{"compound": "Bi2Ni5As4", "space_group": "P-3m1, No. 164", "method": "DFT-r2SCAN", "net magnetization [μB per atom]": 0.00}
{"compound": "Li2SrCaN2", "space_group": "P21/m", "method": "DFT-r2SCAN", "net magnetization [μB per atom]": 0.00}
{"compound": "B2 PtTi", "method": "r2SCAN+rVV10", "net magnetization [μB per atom]": 0.00}
{"compound": "cupric dichromate", "space_group": "C2, No. 5", "method": "r2SCAN+U", "remark": "the magnetic order is undecided", "net magnetization [μB per atom]": 0.10}
{"compound": "niobium oxide trichloride", "space_group": "Cc, No. 9", "method": "r2SCAN+rVV10", "net magnetization [μB per atom]": 0.00}
{"compound": "WUO6", "space_group": "P4, No. 75", "method": "DFT-r2SCAN", "net magnetization [μB per atom]": 0.00}
{"compound": "NiZr2", "space_group": "Cmcm, No. 63", "method": "DFT-r2SCAN", "net magnetization [μB per atom]": 0.00}
{"compound": "boron monoselenide", "space_group": "R3m, No. 160", "method": "r2SCAN+D4", "net magnetization [μB per atom]": 0.00}
{"compound": "Tl2Hf2C", "space_group": "P-3m1, No. 164", "method": "r2SCAN+rVV10", "net magnetization [μB per atom]": 0.00}
{"compound": "rock-salt ScP", "space_group": "Fm-3m", "method": "DFT-PBE", "net magnetization [μB per atom]": 0.00}
{"compound": "TeOBr2", "space_group": "P2_1/m, No. 11", "method": "r2SCAN+D4", "net magnetization [μB per atom]": 0.00}
{"compound": "Mo3W5Na16O32", "space_group": "P-43m, No. 215", "method": "DFT-r2SCAN", "net magnetization [μB per atom]": 0.00}
{"compound": "RhLa", "space_group": "Cmcm, No. 63", "method": "DFT-r2SCAN", "net magnetization [μB per atom]": 0.00}
{"compound": "InHf2SbO8", "space_group": "Pc", "method": "DFT-r2SCAN", "net magnetization [μB per atom]": 0.00}
{"compound": "Be3Ru2Ca", "space_group": "P6/mmm, No. 191", "method": "DFT-r2SCAN", "net magnetization [μB per atom]": 0.00}
{"compound": "PtRuHo2", "space_group": "Immm, No. 71", "method": "DFT-r2SCAN", "remark": "4f moments left out", "net magnetization [μB per atom]": 0.00}